DFT results

Compound	Space group	Case	Method	Remark	Result
trigonal scandium indium nitride (Sc2InN3)	P-3m1	Hg dopant on an In site (HgIn), under +3% of biaxial strain in the (0001) plane ({111} on the underlying cubic axes), 1 in 4	GGA-PBE	doubtful: it includes the strain energy of another functional's geometry	substitution energy 2.39 eV
3R-tungsten disulfide	-	2D sheet, 3 layers	PBE+D3(BJ)	-	hole mass (harmonic mean over directions) 0.691 m_e
monoclinic lead zirconium titanium oxide (Pb3ZrTi2O9)	Cm	N dopant on an O site (NO) (site 3 of 6), 1 in 18	SevenNet-l3i5 (machine-learned potential)	-	substitution energy 4.55 eV
Ru5Si3	Pbam	(100) surface, 5.2 Å film	LDA	-	mean distance to the nearest neighbour 2.397 Å; distance between the film's outermost nuclei 4.243 Å; shortest distance between two atoms 2.357 Å